[B3LYP-D4/C-PCM with 12 explicit outer waters] [SiO(H₂SiO₄)(H₃SiO₄)(OH)]²⁻ in aqueous solution, tetrahedral, singlet, ligand bound by 2 O, protonated at O ×5; ligand, in any protonation state: silicate: mean silicon–ligand oxygen bond length = 1.656 angstrom, average Si–O distance to the oxo ligands = 1.594 angstrom, mean Si–OH bond distance = 1.639 angstrom, nHB donated to outer-shell waters = 4, count of accepted hydrogen bonds from outer-sphere water = 8